Computed values

Q: What does B3LYP-D4/C-PCM with 12 explicit outer waters give for the aqueous [Fe(C9H6NO)(H2O)4]²⁺ ion (octahedral, sextet, ligand bound by 1 phenolic O and 1 ring N; ligand, in any protonation state: 8-hydroxyquinolinate) (remark: a ligand is largely a radical, so the oxidation state is only formal)?
A: The mean Fe–O(phenolic) bond length is 1.940 Å, the mean iron–ring nitrogen bond length is 2.139 Å, the average iron–water bond length is 2.090 Å, the nHB donated to outer-shell waters is 8 and the number of H-bonds accepted by the solute from the outer waters is 3.